Relaxed structures from a DFT study of Ni on Al's site at the threading edge (a-type) dislocation in AlN (P63mc)

They can include metastable forms and reference structures, such as a clean host or a free molecule. Learned potentials proposed many of the starting structures, and made any amorphous part.

The defect in the dipole's cell (Al339N340Ni, charge -2, net moment 1 μB), relaxed in r2SCAN:
680
Lattice="26.4386 0 -0.0002 1.6211 26.9622 -0.0001 0 0 9.9566" pbc="T T T"
Ni 20.011 21.782 0.104
N 8.99 9.062 1.826
N 22.216 16.216 1.831
N 23.549 19.06 1.841
N 18.905 0.201 1.9
N 22.181 0.171 1.9
N 25.474 0.258 1.897
N 2.357 0.42 1.897
N 15.587 0.367 1.903
N 5.679 0.591 1.899
N 12.265 0.566 1.901
N 8.972 0.665 1.902
N 20.558 2.829 1.898
N 23.797 2.839 1.897
N 0.628 2.934 1.898
N 17.31 2.91 1.901
N 3.942 3.099 1.9
N 14.01 3.082 1.903
N 7.303 3.304 1.903
N 10.656 3.3 1.905
N 19 5.526 1.897
N 22.18 5.484 1.895
N 25.37 5.524 1.896
N 2.155 5.644 1.901
N 15.794 5.648 1.903
N 5.449 5.859 1.909
N 12.512 5.864 1.911
N 8.978 6.252 1.936
N 20.659 8.193 1.887
N 23.724 8.184 1.886
N 17.617 8.296 1.888
N 26.779 8.274 1.886
N 3.34 8.459 1.884
N 14.632 8.48 1.886
N 6.217 8.745 1.861
N 11.763 8.757 1.863
N 22.198 10.883 1.876
N 25.185 10.934 1.876
N 19.218 10.966 1.879
N 1.693 11.117 1.88
N 16.282 11.16 1.882
N 4.598 11.367 1.876
N 13.379 11.389 1.877
N 7.492 11.619 1.863
N 10.485 11.625 1.863
N 20.729 13.616 1.865
N 23.682 13.585 1.861
N 17.823 13.843 1.877
N 26.6 13.773 1.872
N 3.068 14.019 1.877
N 14.909 14.056 1.879
N 5.994 14.234 1.875
N 11.982 14.249 1.875
N 8.988 14.311 1.874
N 25.088 16.406 1.853
N 19.358 16.509 1.868
N 1.537 16.678 1.872
N 16.443 16.729 1.876
N 4.477 16.876 1.877
N 13.495 16.902 1.878
N 7.475 16.982 1.879
N 10.496 16.99 1.879
N 20.973 19.144 1.858
N 26.349 19.325 1.857
N 18.082 19.381 1.875
N 2.866 19.508 1.874
N 15.094 19.549 1.876
N 5.904 19.628 1.881
N 12.05 19.65 1.882
N 8.977 19.677 1.883
N 24.005 21.822 1.899
N 27.356 22.039 1.89
N 16.964 22.113 1.894
N 4.166 22.206 1.888
N 7.37 22.307 1.889
N 10.552 22.328 1.89
N 13.735 22.265 1.891
N 22.168 24.456 1.903
N 25.504 24.535 1.895
N 18.797 24.603 1.904
N 2.401 24.714 1.892
N 15.466 24.819 1.896
N 5.698 24.876 1.893
N 12.199 24.949 1.896
N 8.957 24.966 1.895
N 20.414 21.818 2.112
Al 22.228 17.959 2.435
Al 25.007 18.198 2.442
Al 22.203 20.658 2.401
Al 18.611 21.141 2.418
Al 25.745 21.056 2.436
Al 20.462 23.641 2.445
Al 18.921 2 2.475
Al 22.174 1.968 2.476
Al 25.444 2.05 2.476
Al 2.312 2.209 2.477
Al 15.633 2.16 2.478
Al 5.651 2.392 2.478
Al 12.306 2.367 2.479
Al 8.98 2.476 2.478
Al 20.58 4.622 2.48
Al 23.78 4.631 2.48
Al 0.565 4.724 2.481
Al 17.374 4.704 2.482
Al 3.838 4.885 2.483
Al 14.118 4.871 2.485
Al 7.2 5.094 2.503
Al 10.768 5.089 2.505
Al 19.105 7.321 2.484
Al 22.187 7.278 2.482
Al 25.278 7.318 2.483
Al 1.908 7.434 2.486
Al 16.055 7.441 2.487
Al 4.908 7.623 2.489
Al 13.07 7.631 2.49
Al 7.738 7.927 2.494
Al 10.248 7.936 2.498
Al 20.685 9.986 2.481
Al 23.704 9.976 2.48
Al 17.694 10.094 2.483
Al 26.709 10.068 2.482
Al 3.226 10.257 2.482
Al 14.754 10.284 2.482
Al 6.128 10.521 2.479
Al 11.855 10.535 2.479
Al 8.991 10.761 2.478
Al 22.197 12.667 2.474
Al 25.184 12.719 2.475
Al 19.221 12.758 2.477
Al 1.681 12.915 2.477
Al 16.306 12.966 2.478
Al 4.591 13.157 2.479
Al 13.392 13.182 2.479
Al 7.508 13.371 2.482
Al 10.473 13.379 2.482
Al 20.719 15.394 2.468
Al 23.691 15.354 2.463
Al 26.598 15.567 2.47
Al 17.842 15.651 2.472
Al 3.059 15.817 2.475
Al 14.926 15.857 2.477
Al 6 16.011 2.48
Al 11.979 16.028 2.48
Al 8.989 16.084 2.481
Al 19.472 18.319 2.459
Al 1.433 18.478 2.468
Al 16.55 18.536 2.468
Al 4.412 18.664 2.475
Al 13.554 18.694 2.474
Al 7.452 18.765 2.477
Al 10.511 18.774 2.477
Al 2.587 21.281 2.461
Al 15.317 21.332 2.459
Al 5.793 21.411 2.47
Al 12.132 21.436 2.472
Al 8.967 21.463 2.473
Al 23.841 23.606 2.453
Al 27.207 23.817 2.462
Al 17.095 23.894 2.462
Al 4.081 23.99 2.468
Al 7.345 24.096 2.472
Al 10.577 24.118 2.473
Al 13.812 24.052 2.47
Al 22.156 26.263 2.468
Al 25.457 26.33 2.47
Al 18.842 26.4 2.465
Al 2.345 26.5 2.472
Al 15.517 26.611 2.473
Al 5.668 26.667 2.473
Al 12.226 26.746 2.474
Al 8.96 26.764 2.474
N 7.705 7.841 4.348
N 10.278 7.844 4.349
N 8.991 10.731 4.335
N 20.698 15.349 4.346
N 23.706 15.311 4.339
N 22.205 17.872 4.3
N 25.039 18.142 4.317
N 18.919 2.036 4.389
N 22.177 1.995 4.388
N 25.449 2.078 4.386
N 2.317 2.241 4.387
N 15.624 2.203 4.39
N 5.655 2.422 4.393
N 12.295 2.402 4.394
N 8.978 2.503 4.394
N 20.582 4.64 4.384
N 23.782 4.648 4.384
N 0.564 4.743 4.385
N 17.375 4.724 4.387
N 3.836 4.908 4.389
N 14.118 4.896 4.392
N 7.216 5.128 4.397
N 10.745 5.126 4.4
N 19.109 7.319 4.376
N 22.189 7.279 4.376
N 25.276 7.317 4.375
N 1.896 7.427 4.374
N 16.068 7.431 4.376
N 4.878 7.599 4.368
N 13.1 7.606 4.37
N 20.682 9.972 4.369
N 23.707 9.963 4.368
N 17.687 10.075 4.371
N 26.718 10.051 4.369
N 3.234 10.235 4.37
N 14.748 10.261 4.372
N 6.133 10.492 4.36
N 11.851 10.505 4.361
N 22.196 12.642 4.359
N 19.205 12.728 4.363
N 25.2 12.693 4.359
N 1.701 12.888 4.366
N 16.291 12.941 4.369
N 4.608 13.133 4.366
N 13.377 13.157 4.368
N 7.517 13.35 4.358
N 10.465 13.357 4.358
N 26.619 15.534 4.355
N 17.83 15.626 4.363
N 3.076 15.793 4.365
N 14.911 15.832 4.368
N 6.01 15.994 4.366
N 11.968 16.009 4.367
N 8.988 16.07 4.366
N 19.468 18.305 4.354
N 1.443 18.454 4.36
N 16.536 18.512 4.362
N 4.417 18.653 4.369
N 13.543 18.68 4.371
N 7.452 18.76 4.372
N 10.506 18.768 4.372
N 22.482 20.594 4.39
N 25.776 21.06 4.375
N 18.463 21.16 4.358
N 2.592 21.289 4.378
N 15.28 21.336 4.37
N 5.793 21.42 4.379
N 12.121 21.442 4.378
N 8.964 21.471 4.379
N 23.838 23.635 4.386
N 20.405 23.771 4.384
N 27.214 23.848 4.379
N 17.066 23.942 4.381
N 4.087 24.016 4.381
N 7.347 24.116 4.382
N 10.572 24.137 4.383
N 13.798 24.076 4.382
N 22.152 26.303 4.392
N 25.461 26.36 4.387
N 2.352 26.535 4.384
N 18.823 26.474 4.382
N 5.674 26.698 4.386
N 15.502 26.653 4.388
N 8.96 26.789 4.387
N 12.218 26.774 4.388
Al 5.436 5.865 4.944
Al 12.529 5.87 4.945
Al 8.987 6.305 4.866
Al 8.99 9.004 4.948
Al 23.514 18.981 4.902
Al 23.963 21.796 4.926
Al 27.334 22.049 4.949
Al 18.898 0.221 4.965
Al 22.169 0.18 4.963
Al 25.466 0.275 4.961
Al 2.354 0.445 4.963
Al 15.585 0.397 4.965
Al 5.68 0.613 4.962
Al 12.268 0.586 4.963
Al 8.975 0.681 4.962
Al 20.557 2.84 4.965
Al 17.312 2.926 4.965
Al 23.793 2.851 4.965
Al 0.623 2.953 4.963
Al 3.939 3.122 4.962
Al 14.014 3.103 4.963
Al 7.304 3.328 4.956
Al 10.658 3.322 4.957
Al 19.005 5.532 4.965
Al 22.18 5.491 4.966
Al 25.364 5.533 4.964
Al 2.143 5.654 4.96
Al 15.807 5.654 4.962
Al 20.659 8.191 4.969
Al 23.722 8.183 4.968
Al 17.621 8.288 4.97
Al 26.774 8.269 4.969
Al 3.333 8.445 4.969
Al 14.642 8.465 4.97
Al 6.221 8.711 4.961
Al 11.76 8.722 4.962
Al 22.196 10.877 4.968
Al 25.189 10.925 4.969
Al 19.212 10.957 4.969
Al 1.701 11.102 4.968
Al 16.277 11.146 4.968
Al 4.608 11.346 4.967
Al 13.372 11.369 4.968
Al 7.503 11.592 4.966
Al 10.477 11.598 4.967
Al 20.72 13.605 4.965
Al 23.686 13.573 4.965
Al 17.818 13.835 4.964
Al 26.609 13.759 4.963
Al 3.079 14.002 4.966
Al 14.901 14.041 4.967
Al 6.006 14.217 4.968
Al 11.973 14.232 4.969
Al 8.99 14.298 4.968
Al 22.211 16.197 4.955
Al 25.084 16.391 4.951
Al 19.367 16.512 4.958
Al 1.536 16.663 4.961
Al 16.446 16.721 4.964
Al 4.48 16.864 4.968
Al 13.495 16.891 4.969
Al 7.477 16.974 4.969
Al 10.496 16.982 4.97
Al 21.036 19.118 4.988
Al 26.306 19.3 4.957
Al 18.104 19.381 4.958
Al 2.846 19.5 4.966
Al 15.109 19.544 4.967
Al 5.897 19.627 4.968
Al 12.057 19.648 4.968
Al 8.978 19.677 4.969
Al 16.923 22.139 4.957
Al 20.008 22.055 5.011
Al 4.156 22.22 4.961
Al 7.367 22.318 4.965
Al 10.555 22.337 4.965
Al 13.738 22.273 4.962
Al 22.134 24.463 4.969
Al 25.48 24.539 4.957
Al 2.39 24.735 4.96
Al 18.768 24.678 4.978
Al 15.468 24.843 4.964
Al 5.695 24.896 4.963
Al 8.96 24.982 4.964
Al 12.204 24.963 4.964
N 6.217 8.745 6.839
N 11.763 8.758 6.841
N 8.99 9.062 6.805
N 7.492 11.619 6.841
N 10.485 11.626 6.841
N 20.729 13.618 6.843
N 23.682 13.584 6.84
N 26.602 13.769 6.849
N 22.216 16.213 6.813
N 25.093 16.396 6.829
N 19.366 16.53 6.845
N 23.575 18.988 6.767
N 26.354 19.321 6.84
N 18.069 19.388 6.827
N 24.035 21.793 6.845
N 20.049 21.979 6.814
N 16.889 22.133 6.849
N 18.899 0.202 6.882
N 22.175 0.162 6.876
N 25.471 0.254 6.875
N 2.357 0.42 6.875
N 15.577 0.383 6.879
N 5.679 0.592 6.877
N 12.261 0.571 6.879
N 8.971 0.666 6.88
N 20.558 2.828 6.876
N 23.795 2.836 6.875
N 0.627 2.933 6.876
N 17.31 2.912 6.879
N 3.942 3.099 6.878
N 14.007 3.087 6.881
N 7.303 3.305 6.882
N 10.654 3.302 6.883
N 19 5.527 6.875
N 22.18 5.484 6.873
N 25.369 5.523 6.874
N 2.155 5.644 6.879
N 15.794 5.649 6.881
N 5.449 5.858 6.887
N 12.511 5.867 6.89
N 8.978 6.252 6.915
N 20.659 8.193 6.865
N 23.723 8.184 6.864
N 17.617 8.296 6.866
N 26.779 8.273 6.865
N 3.34 8.458 6.862
N 14.632 8.482 6.864
N 22.198 10.883 6.854
N 25.185 10.933 6.855
N 19.218 10.967 6.857
N 1.694 11.115 6.858
N 16.283 11.162 6.861
N 4.598 11.366 6.854
N 13.38 11.39 6.855
N 17.826 13.85 6.855
N 3.068 14.019 6.855
N 14.91 14.056 6.856
N 5.994 14.233 6.853
N 11.982 14.248 6.853
N 8.988 14.311 6.852
N 1.538 16.676 6.85
N 16.442 16.732 6.851
N 4.478 16.876 6.855
N 13.495 16.902 6.856
N 7.475 16.981 6.857
N 10.495 16.989 6.857
N 21.001 19.205 6.85
N 2.87 19.509 6.852
N 5.905 19.628 6.859
N 12.047 19.65 6.86
N 15.088 19.551 6.856
N 8.976 19.677 6.861
N 27.368 22.041 6.856
N 4.169 22.208 6.864
N 7.369 22.308 6.867
N 10.547 22.329 6.867
N 13.717 22.268 6.864
N 22.152 24.43 6.879
N 25.5 24.522 6.873
N 2.402 24.714 6.869
N 18.746 24.657 6.879
N 15.45 24.832 6.873
N 5.698 24.876 6.871
N 8.956 24.967 6.873
N 12.194 24.951 6.873
Al 23.692 15.352 7.447
Al 26.602 15.56 7.448
Al 22.212 17.944 7.436
Al 25.031 18.173 7.436
Al 19.473 18.358 7.449
Al 1.442 18.475 7.448
Al 22.631 20.513 7.412
Al 25.803 21.06 7.425
Al 18.471 21.161 7.437
Al 2.596 21.282 7.439
Al 5.794 21.411 7.448
Al 23.838 23.59 7.439
Al 27.212 23.817 7.441
Al 17.07 23.905 7.448
Al 4.083 23.99 7.446
Al 13.803 24.055 7.45
Al 25.453 26.323 7.448
Al 2.345 26.5 7.45
Al 18.922 2.001 7.458
Al 22.172 1.962 7.455
Al 25.443 2.048 7.455
Al 2.312 2.209 7.455
Al 15.629 2.169 7.46
Al 5.65 2.392 7.456
Al 12.304 2.371 7.458
Al 8.979 2.477 7.457
Al 20.58 4.622 7.459
Al 23.779 4.629 7.458
Al 0.565 4.723 7.459
Al 17.374 4.705 7.461
Al 3.838 4.885 7.462
Al 14.117 4.874 7.464
Al 7.2 5.094 7.482
Al 10.766 5.091 7.484
Al 19.105 7.322 7.463
Al 22.187 7.278 7.461
Al 25.278 7.317 7.462
Al 1.908 7.434 7.465
Al 16.055 7.442 7.466
Al 4.908 7.623 7.467
Al 13.069 7.633 7.468
Al 7.738 7.927 7.473
Al 10.248 7.936 7.476
Al 20.685 9.986 7.459
Al 23.704 9.976 7.459
Al 17.695 10.095 7.461
Al 26.709 10.068 7.46
Al 3.227 10.256 7.46
Al 14.755 10.285 7.46
Al 6.128 10.521 7.457
Al 11.855 10.536 7.458
Al 8.991 10.762 7.456
Al 22.196 12.667 7.453
Al 25.185 12.718 7.455
Al 19.221 12.759 7.456
Al 1.682 12.912 7.456
Al 16.308 12.97 7.456
Al 4.592 13.157 7.457
Al 13.393 13.182 7.458
Al 7.508 13.371 7.46
Al 10.473 13.379 7.461
Al 20.714 15.395 7.45
Al 17.847 15.662 7.451
Al 3.061 15.816 7.454
Al 14.927 15.857 7.455
Al 6 16.011 7.458
Al 11.979 16.027 7.459
Al 8.989 16.084 7.46
Al 16.547 18.536 7.453
Al 4.414 18.664 7.454
Al 13.55 18.692 7.455
Al 7.452 18.765 7.456
Al 10.509 18.773 7.456
Al 15.283 21.337 7.45
Al 12.123 21.437 7.451
Al 8.965 21.463 7.452
Al 20.393 23.654 7.495
Al 7.345 24.096 7.45
Al 10.574 24.119 7.451
Al 22.149 26.248 7.458
Al 18.825 26.421 7.47
Al 15.512 26.619 7.454
Al 5.668 26.668 7.451
Al 12.223 26.748 7.453
Al 8.959 26.764 7.452
N 4.878 7.599 9.346
N 13.1 7.605 9.348
N 7.705 7.841 9.326
N 10.278 7.844 9.327
N 20.683 9.972 9.348
N 23.707 9.964 9.347
N 17.687 10.074 9.349
N 26.716 10.053 9.347
N 3.233 10.236 9.348
N 6.133 10.493 9.338
N 11.85 10.504 9.339
N 8.991 10.731 9.314
N 22.195 12.645 9.337
N 19.206 12.729 9.341
N 25.195 12.699 9.339
N 1.699 12.889 9.344
N 16.29 12.938 9.347
N 4.607 13.133 9.345
N 13.375 13.154 9.346
N 7.517 13.35 9.336
N 10.464 13.356 9.337
N 23.692 15.329 9.32
N 20.696 15.353 9.324
N 26.615 15.535 9.333
N 17.825 15.618 9.34
N 3.075 15.793 9.344
N 14.905 15.824 9.346
N 6.009 15.994 9.344
N 11.966 16.008 9.345
N 8.987 16.07 9.344
N 22.154 17.926 9.291
N 25.023 18.146 9.307
N 19.433 18.286 9.323
N 1.442 18.453 9.338
N 16.512 18.491 9.344
N 4.416 18.653 9.348
N 13.534 18.678 9.349
N 22.699 20.583 9.314
N 18.32 21.089 9.308
N 18.919 2.031 9.369
N 22.181 1.998 9.366
N 25.45 2.08 9.364
N 2.318 2.242 9.366
N 15.623 2.199 9.371
N 5.656 2.422 9.371
N 12.295 2.401 9.374
N 8.977 2.503 9.372
N 20.582 4.638 9.363
N 23.783 4.649 9.362
N 0.564 4.744 9.363
N 17.376 4.721 9.366
N 3.836 4.908 9.368
N 14.118 4.895 9.371
N 7.216 5.128 9.376
N 10.745 5.125 9.378
N 19.109 7.318 9.355
N 22.189 7.279 9.354
N 25.276 7.318 9.353
N 1.896 7.428 9.352
N 16.068 7.43 9.354
N 14.748 10.26 9.35
N 7.451 18.759 9.35
N 10.502 18.767 9.351
N 25.825 21.074 9.354
N 2.603 21.291 9.356
N 15.255 21.341 9.361
N 5.795 21.42 9.357
N 12.113 21.443 9.358
N 8.962 21.471 9.357
N 23.86 23.635 9.36
N 20.435 23.816 9.365
N 17.06 23.936 9.364
N 27.224 23.851 9.358
N 4.089 24.017 9.36
N 7.347 24.117 9.361
N 10.571 24.138 9.361
N 13.794 24.078 9.362
N 22.171 26.312 9.371
N 25.467 26.363 9.363
N 2.355 26.537 9.362
N 18.816 26.461 9.381
N 5.675 26.699 9.365
N 15.5 26.652 9.369
N 8.96 26.79 9.366
N 12.217 26.775 9.367
Al 8.987 6.305 9.844
Al 18.9 0.203 9.937
Al 22.175 0.182 9.94
Al 25.468 0.277 9.939
Al 2.355 0.446 9.941
Al 15.589 0.386 9.945
Al 5.681 0.613 9.941
Al 12.268 0.584 9.942
Al 8.975 0.681 9.94
Al 20.557 2.837 9.943
Al 17.312 2.921 9.943
Al 23.794 2.853 9.942
Al 0.624 2.954 9.941
Al 3.94 3.123 9.94
Al 14.014 3.101 9.942
Al 7.305 3.329 9.935
Al 10.658 3.321 9.935
Al 19.005 5.531 9.943
Al 22.18 5.491 9.944
Al 25.364 5.534 9.942
Al 2.143 5.655 9.939
Al 15.808 5.652 9.94
Al 5.436 5.866 9.922
Al 12.53 5.869 9.924
Al 20.659 8.191 9.947
Al 23.721 8.184 9.946
Al 17.621 8.288 9.948
Al 26.774 8.27 9.947
Al 3.333 8.445 9.947
Al 14.642 8.464 9.948
Al 6.221 8.711 9.939
Al 11.76 8.721 9.94
Al 8.99 9.003 9.926
Al 22.196 10.879 9.946
Al 25.187 10.929 9.947
Al 19.212 10.957 9.947
Al 1.7 11.103 9.947
Al 16.277 11.145 9.946
Al 4.608 11.346 9.946
Al 13.371 11.367 9.947
Al 7.503 11.591 9.945
Al 10.476 11.598 9.945
Al 20.72 13.61 9.944
Al 23.68 13.585 9.942
Al 17.816 13.832 9.941
Al 26.608 13.761 9.943
Al 3.078 14.002 9.944
Al 14.9 14.037 9.946
Al 6.005 14.216 9.947
Al 11.973 14.231 9.947
Al 8.989 14.298 9.946
Al 22.194 16.235 9.93
Al 25.08 16.395 9.934
Al 19.362 16.517 9.932
Al 1.533 16.663 9.94
Al 16.441 16.712 9.943
Al 4.479 16.864 9.947
Al 13.494 16.89 9.946
Al 7.476 16.974 9.948
Al 10.495 16.982 9.948
Al 23.494 18.984 9.944
Al 20.949 19.277 9.931
Al 26.303 19.306 9.934
Al 18.086 19.37 9.941
Al 2.845 19.501 9.945
Al 15.104 19.544 9.942
Al 5.896 19.627 9.947
Al 12.054 19.648 9.947
Al 8.976 19.677 9.947
Al 24.009 21.802 9.949
Al 16.931 22.129 9.944
Al 27.352 22.054 9.94
Al 4.16 22.221 9.942
Al 7.368 22.319 9.944
Al 10.552 22.338 9.945
Al 13.73 22.276 9.945
Al 22.122 24.447 9.93
Al 25.485 24.543 9.934
Al 18.817 24.606 9.939
Al 2.394 24.738 9.939
Al 15.475 24.837 9.94
Al 5.696 24.897 9.941
Al 8.959 24.983 9.942
Al 12.204 24.964 9.942
